Simulation summary

| Compound | Space group | Case | Theory | Result |
|---|---|---|---|---|
| tetragonal TiCoNi$_{2}$Al$_{4}$ | P4/mmm, no. 123 | neutral H$_{\mathrm{i}}$ defect, 32-atom cell | r2SCAN | mean density of states in a window of roughly ±0.4 eV centred on E$_{F}$ 0.510 states/eV per atom |
| triclinic Nb$_{2}$Mo$_{2}$S$_{5}$Se$_{3}$ | P1, no. 1 | - | LDA | mean density of states in a window of roughly ±0.4 eV centred on E$_{F}$ 0.592 states/eV per atom |
| Zr2PtPdCu2In2 | P-4m2 | neutral In-on-Pd antisite, 32-atom cell | r²SCAN+SOC | mean density of states in a window of roughly ±0.4 eV centred on E$_{F}$ 0.293 states/eV per atom |
| Ag2InNiF8 | P2/m | neutral F vacancy (next to 1 In), 24-atom cell | rVV10 | mean density of states in a window of roughly ±0.4 eV centred on E$_{F}$ 0.394 states/eV per atom; near-E$_{F}$ spin polarization 1.69 %; total magnetic moment per cell 3.014 μ_B; max. atomic spin moment m$_{s}$ 1.453 μ_B |
| monoclinic IrBi2O6 | Pc | - | optB86b-vdW | mean density of states in a window of roughly ±0.4 eV centred on E$_{F}$ 0.517 states/eV per atom |
| tetragonal Fe$_{2}$Co$_{3}$ | I4/mmm, no. 139 | neutral Va$_{\mathrm{Fe}}$ defect, 25-atom cell | HISS | mean density of states in a window of roughly ±0.4 eV centred on E$_{F}$ 0.176 states/eV per atom; near-E$_{F}$ spin polarization 12.75 %; total magnetic moment per cell 54.16 μ_B; max. atomic spin moment m$_{s}$ 3.288 μ_B |
| hexagonal TiMoAlN | P6$_{3}$mc, no. 186 | Sb$_{\mathrm{Mo}}$ defect, 1 in 8 | mBEEF | mean density of states in a window of roughly ±0.4 eV centred on E$_{F}$ 0.599 states/eV per atom |
| tetragonal ordered PdIn$_{0.5}$Ga$_{0.5}$ | P4/mmm, no. 123 | Si$_{\mathrm{In}}$ defect, 1 in 8 | r2SCAN | mean density of states in a window of roughly ±0.4 eV centred on E$_{F}$ 0.314 states/eV per atom |
| AlB2-type niobium diboride | P6/mmm, no. 191 | Ga$_{\mathrm{Nb}}$ defect, 12.5% Ga | rev-vdW-DF2 | mean density of states in a window of roughly ±0.4 eV centred on E$_{F}$ 0.386 states/eV per atom |
| tetragonal ordered In$_{0.625}$Ga$_{0.375}$Te | I4/mmm, no. 139 | - | revTPSS | mean density of states in a window of roughly ±0.4 eV centred on E$_{F}$ 0.409 states/eV per atom |
| AlB2-type manganese diboride | P6/mmm, no. 191 | S$_{\mathrm{B}}$ defect, 1 in 16 | r2SCAN | mean density of states in a window of roughly ±0.4 eV centred on E$_{F}$ 0.327 states/eV per atom; total magnetic moment per cell 0.005 μ_B; max. atomic spin moment m$_{s}$ 3.293 μ_B |
| hexagonal BaGaGe | P$\bar{6}$m2, no. 187 | - | OFR2 | mean density of states in a window of roughly ±0.4 eV centred on E$_{F}$ 0.475 states/eV per atom |
| hexagonal SrNi$_{2}$Zn$_{3}$ | P6/mmm, no. 191 | - | HSE06 | mean density of states in a window of roughly ±0.4 eV centred on E$_{F}$ 0.377 states/eV per atom; Hill-averaged shear modulus G$_{H}$ 34.45 GPa; Young's modulus (Voigt–Reuss–Hill average) 90.11 GPa; elastic constant C$_{11}$ 110.8 GPa; elastic constant C$_{12}$ 42.30 GPa; elastic constant C$_{13}$ 70.15 GPa |
| ScTiRh | P4/nmm | Fe substituting for Rh, 1 in 8 | r2SCAN | mean density of states in a window of roughly ±0.4 eV centred on E$_{F}$ 0.858 states/eV per atom |
| Fe3Rh4Cu | P4/mmm | Cd substituting for Cu, 1 in 4 | PBEsol | mean density of states in a window of roughly ±0.4 eV centred on E$_{F}$ 0.888 states/eV per atom; near-E$_{F}$ spin polarization -7.71 %; total magnetic moment per cell 52.41 μ_B; max. atomic spin moment m$_{s}$ 3.235 μ_B |
| orthorhombic Sr$_{5}$Si$_{2}$As | Fmmm, no. 69 | - | r²SCAN+SOC | mean density of states in a window of roughly ±0.4 eV centred on E$_{F}$ 0.307 states/eV per atom |
| monoclinic Zr$_{8}$C$_{2}$SO | C2/m, no. 12 | - | rev-vdW-DF2 | mean density of states in a window of roughly ±0.4 eV centred on E$_{F}$ 0.776 states/eV per atom |
| cubic Pt$_{7}$Cu | Fm$\bar{3}$m, no. 225 | Cd$_{\mathrm{Cu}}$ defect, 1 in 4 | HISS | mean density of states in a window of roughly ±0.4 eV centred on E$_{F}$ 0.765 states/eV per atom |
| hexagonal HfIr$_{6}$Si$_{4}$ | P$\bar{6}$m2, no. 187 | neutral Hf$_{\mathrm{Ir}}$ defect (12-fold site), 33-atom cell | r2SCAN | mean density of states in a window of roughly ±0.4 eV centred on E$_{F}$ 0.388 states/eV per atom |
| hexagonal Mg$_{3}$RhPd$_{2}$Ga$_{3}$ | P$\bar{6}$2m, no. 189 | - | r2SCAN | mean density of states in a window of roughly ±0.4 eV centred on E$_{F}$ 0.361 states/eV per atom |
| YCuIn | P31m | - | r2SCAN | mean density of states in a window of roughly ±0.4 eV centred on E$_{F}$ 0.429 states/eV per atom |
| trigonal Sr$_{3}$Fe$_{2}$SnO$_{9}$ | P$\bar{3}$, no. 147 | - | PBEsol | mean density of states in a window of roughly ±0.4 eV centred on E$_{F}$ 0.252 states/eV per atom; near-E$_{F}$ spin polarization -20.27 %; max. atomic spin moment m$_{s}$ 2.854 μ_B |
| Ni3N | P6322 | P substituting for N, 25% P | PBEsol | mean density of states in a window of roughly ±0.4 eV centred on E$_{F}$ 0.674 states/eV per atom |
| orthorhombic Ti$_{3}$Ir | Immm, no. 71 | neutral Ti$_{\mathrm{Ir}}$ defect, 36-atom cell | r2SCAN | mean density of states in a window of roughly ±0.4 eV centred on E$_{F}$ 1.051 states/eV per atom |